| Formula | Space group | Functional | Surface energy σ [J m-2] |
|---|---|---|---|
| BiSc2Te(100) surface | Pbcm | r²SCAN | 0.77 |